DFT results

Q: What does DD-RSH-CAM give for Cl on P's site in In4AsP3 (P-43m) (an ordered alloy)?
A: The shortest Cl–In bond length, q = 0 is 2.56 Å and the Δr(Cl) from the lattice site, q = 0 is 1.07 Å.

Task: estimate the DD-RSH-CAM result for a substitutional chlorine impurity at the selenium site (ClSe) in rhombohedral indium monoselenide (site 3a, first coordination shell 3 × In, average site–In distance 2.65 Å).
Answer: shortest Cl–In bond length, q = -1 2.47 Å and Δr(Cl) from the lattice site, q = -1 0.86 Å